Simulation summary

We ran GGA-PBE on W2SnHfO10 (Cm, #8) (remark: doubtful: the cell and its end members may not have kept one structure) and found that its E_mix (ref. SnWO5 and HfWO5, both Pm) is -15.99 meV/atom.